Simulation summary

1. NbV3S8 [C2/m]: DFT-r2SCAN magnetic moment 0.33 μB per atom